Computed values

the reaction Ta(NH3)Cl2* → Ta(HCl)(NH2)Cl* on N-terminated ε-TaN(10-11) was studied in r2SCAN+rVV10//rev-vdW-DF2 (remark: the same calculation in rev-vdW-DF2 missed its lab check; further bonds break past the saddle), where its E_TS − E_IS, with the adsorbed reactant as initial state equals 2.02 eV.
the formation of Rh(CH2CHCH2)2* and CH2CHCH2* from Rh(CH2CHCH2)3* on rhodium (111) precovered with NH at an areal density of 3.8 × 10¹⁴ cm⁻² (slab cell with a surface area of 1.57 nm²) was studied in r2SCAN+rVV10//rev-vdW-DF2 (remark: the same calculation in rev-vdW-DF2 missed its lab check on clean surfaces' barriers; any barrier to entering the layer is left out; only an estimate, as no saddle converged; the slab's lower magnetic state isn't used), where its E_TS relative to the gas-phase reactant equals -0.87 eV.
The reaction Ti(hfac)3* + Hhfac(g) → Ti(hfac)4* + H* (on O) at a top Ti atom (originally bonded to 5 O) on bare anatase TiO2 (101) slab (1.55 nm² slab cell) was studied in r2SCAN+rVV10 (remark: not checked against measurements; a state may be metastable; crowded by its periodic images), where its ligand uptake energy (negative = exothermic) equals -0.38 eV.
The band of the symmetric N-H stretch of hydrogen-bonded NH2 bonded to Si (the lower in wavenumber of 2 such; 2 modes per cell) at the reacting site after the step N-MoF5* + NH3 → N-MoF4(NH2)* + HF (earlier: MoF6 binds at N-H and loses F as HF; one surface proton had also moved) on β-Si3N4(0001) with surface densities of 6.0 nm⁻² for NH2 and 6.0 nm⁻² for NH (1.5 nm² per periodic cell) was studied in DFT (PBEsol) (remark: not checked against measurements; the product may have lower forms), where its I_IR per cell (E ⊥ surface) equals 9.5 km/mol.
interstitial H in amorphous In-Ga oxide (In:Ga = 2:1) (mean over 7 sites with 1 In + 2 Ga around the hydroxyl's O) was studied in hybrid DFT (HSE06) (remark: a learned potential made the glass; not checked against measurements), where its minimum one-hop energy barrier, proton to another O atom, q = +1 equals 0.67 eV.
a free-standing (100) film of 6 cation layers cut from θ (C2/m) Al2O3 (indexed on a 11.8 × 2.9 × 5.6 Å cell, bare) was studied in PBEsol on r2SCAN+rVV10 geometries (remark: not checked against measurements), where its surface energy per unit area (mean of both faces) equals 0.73 J/m2, its energy relative to the bulk α (corundum, R-3c) phase equals 218.4 meV per cation, its energy of the crystal that it was cut from relative to the bulk α (corundum, R-3c) phase equals 94.7 meV per cation and its magnitude of the vacuum-level offset between the two faces equals 0.00 eV.
the gas-phase dissociation NiCl2(NCMe)⁺ → NiCl2 + MeCN⁺ (NCMe: acetonitrile) was studied in ωB97M-V//ωB97X-D3(BJ) (remark: not checked against measurements; spin-contaminated), where its ΔE of dissociation at 0 K equals 3.31 eV.
the process IrO2(g) + e⁻ → IrO(g) + O⁺(g) + 2e⁻ was studied in PBE0-D3(BJ)//ωB97X-D3(BJ) (remark: not checked against measurements; includes a large, rough spin-orbit shift; a ground state's spin is unsure), where its 0 K thermochemical threshold energy equals 19.10 eV.